crystal	symmetry	method	ΔEf [eV/atom]
RuIrAgCu	P3m1	GGA-PBEsol	0.18
AuCuSn2	P-3m1	LDA	-0.08